DFT results

Crystal	System	Theory	Remark	Core-level Hf 4f7/2 binding-energy shift (relative to the substrate's own line) [eV]
hydroxylated m-HfO$_2$(-111) with terminal and bridging OH coverages of 2.3 and 2.3 nm⁻²	surface Hf atom (bonded to 6 O, and to O of the adsorbate; 1.6 Å below the adsorbate-free surface's top heavy atom; one of 2 alike) beside intact adsorbed Si(nPr)(OMe)3, coverage 0.76 per nm²	PBEsol ΔSCF on r²SCAN+rVV10 geometries	its lab check passed, but had no case like this; less sure for a transition metal in a compound	0.08